r2SCAN+rVV10 predicts that PdBeNaBr5 [Pm] has a density of 4.22 g/cm³, an energy above competing phases of 51 meV/atom and a cohesive energy of 3.08 eV/atom.
r2SCAN+rVV10 predicts that Tl3NaSe4 [P4/mcc] has a density of 7.34 g/cm³, an energy above competing phases of 9 meV/atom and a cohesive energy of 2.89 eV/atom.
DFT (r2SCAN) gives rock-salt YO a density of 6.32 g/cm³, an energy above competing phases of 233 meV/atom, a cohesive energy of 6.47 eV/atom and a states at Fermi level of 0.39 per eV per atom.
DFT (r2SCAN) predicts that SrBrO4Cl [Cm] has a density of 3.78 g/cm³, an energy above competing phases of 348 meV/atom and a cohesive energy of 3.06 eV/atom.
DFT (r2SCAN) gives Al4NiYb [Cmcm] a density of 5.59 g/cm³, an energy above competing phases of -4 meV/atom, a cohesive energy of 4.04 eV/atom and a states at Fermi level of 0.36 per eV per atom.
r2SCAN+rVV10 predicts that TlSbS2 [R-3m] has a density of 6.36 g/cm³, an energy above competing phases of 45 meV/atom and a cohesive energy of 3.20 eV/atom. Experimentally, TlSbS2 (weissbergite, P-1) has a density of 6.1 g/cm³ (X-ray).
r2SCAN+U gives RhCoAc2O6 [R-3] a density of 9.20 g/cm³, an energy above competing phases of -18 meV/atom and a states at Fermi level of 0.61 per eV per atom.
DFT (r2SCAN) predicts that MgLi2Cl4 [Pna2_1] has a density of 1.78 g/cm³ and an energy above competing phases of 51 meV/atom.
DFT (r2SCAN) predicts that ScLiSe2 [Pmmn] has a density of 4.19 g/cm³, an energy above competing phases of 30 meV/atom and a cohesive energy of 4.47 eV/atom.
DFT (r2SCAN) gives B2O3 [Fdd2] a density of 2.15 g/cm³, an energy above competing phases of 36 meV/atom and a cohesive energy of 6.69 eV/atom. In the lab, B2O3 (amorphous) shows a density of 1.8 g/cm³ (ambient conditions). In the lab, B2O3 (phase not stated) shows a cohesive energy of 3145.7 kJ/mol (298.15 K, enthalpy of atomisation at 298 K).
r2SCAN+rVV10 gives Li2TiP2 [I-42d] a density of 2.17 g/cm³, an energy above competing phases of 256 meV/atom and a cohesive energy of 3.77 eV/atom.
r2SCAN+rVV10 predicts that SbOBr [Pbcm] has a density of 5.11 g/cm³, an energy above competing phases of 92 meV/atom and a cohesive energy of 3.42 eV/atom.
DFT (PBEsol) gives ThCePoO6 [Imm2] a density of 9.17 g/cm³.
r2SCAN+U gives CoLi2O3 [C2/m] a density of 4.20 g/cm³ and an energy above competing phases of -10 meV/atom.
optB86b-vdW gives γ-In2S3 [P-3m1] a density of 4.73 g/cm³ and an energy above competing phases of 23 meV/atom. In the lab, it shows a density of 4.8 g/cm³ (γ, layered, stabilised with Sb).
DFT (r2SCAN) predicts that Ta2TiC2 [R-3m] has a density of 11.65 g/cm³, an energy above competing phases of -34 meV/atom, a cohesive energy of 8.02 eV/atom and a states at Fermi level of 0.19 per eV per atom.
r2SCAN+rVV10 gives TiTlLi3Se4 [P-43m] a density of 3.88 g/cm³, an energy above competing phases of 67 meV/atom and a cohesive energy of 3.71 eV/atom.
DFT (r2SCAN) gives K2Zn(N3)4 [P-4] a density of 1.58 g/cm³, an energy above competing phases of 208 meV/atom and a cohesive energy of 3.95 eV/atom.
DFT (r2SCAN) gives Ga2LiSbO6 [Pmn2_1] a density of 5.85 g/cm³, an energy above competing phases of 34 meV/atom and a cohesive energy of 4.63 eV/atom.
r2SCAN+rVV10 gives Ga4P4Se3S13 [P1] a density of 3.07 g/cm³, an energy above competing phases of 12 meV/atom and a cohesive energy of 3.58 eV/atom.
DFT (r2SCAN) gives AlLi2Si [F-43m] a density of 1.92 g/cm³, an energy above competing phases of 213 meV/atom, a cohesive energy of 2.90 eV/atom and a states at Fermi level of 0.57 per eV per atom.
DFT (r2SCAN) predicts that B20 RhSi [P213] has a density of 8.48 g/cm³, an energy above competing phases of 39 meV/atom, a cohesive energy of 5.86 eV/atom and a states at Fermi level of 0.12 per eV per atom. Experiment gives it a density of 8.5 g/cm³ (B20, X-ray density).
r2SCAN+rVV10 predicts that VNa3O4 [Pmn2_1] has a density of 2.64 g/cm³ and a cohesive energy of 4.82 eV/atom. In the lab, VNa3O4 (cubic) shows a density of 2.722 g/cm³.
r2SCAN+D4 gives ScOCl [P4/nmm] a density of 3.31 g/cm³.